{"formula": "4H-SiC", "sg": "P63mc", "case": "B_Si–Cl_C complex, 4H polytype, charge -1, spin 1/2, on the hexagonal site of C and the quasi-cubic site of Si, about C1 symmetry, nucleus: Cl with 2 Si at 2.14 to 2.44 Å and 1 B at 2.31 Å, part of the defect, 2.44 Å from the atom with the most spin", "xc": "hybrid DFT (HSE06)", "remark": "the isotropic part lacks core polarization; in a test radical the isotropic part was over 25% off the all-electron value", "³⁵Cl principal hyperfine coupling constant of smallest magnitude [MHz]": 40.1, "intermediate-magnitude principal value of the ³⁵Cl hyperfine tensor [MHz]": 40.2, "chlorine-35 hyperfine interaction principal value of greatest magnitude [MHz]": 49.0}
{"formula": "beta-Ga2O3", "case": "Cl_O–Li_Ga complex, charge +1, spin 1, on the Ga site with 4 O at a mean 1.84 Å and the O site with 3 Ga at a mean 1.91 Å, about Cs symmetry, nucleus: Cl with 1 Li at 2.24 Å and 2 Ga at 2.35 Å, part of the defect, 3.01 Å from the atom with the most spin", "xc": "hybrid DFT (HSE06)", "remark": "the isotropic part lacks core polarization; in a test radical the isotropic part was over 25% off the all-electron value", "³⁵Cl principal hyperfine coupling constant of smallest magnitude [MHz]": 0.62, "intermediate-magnitude principal value of the ³⁵Cl hyperfine tensor [MHz]": -0.92, "chlorine-35 hyperfine interaction principal value of greatest magnitude [MHz]": 5.23}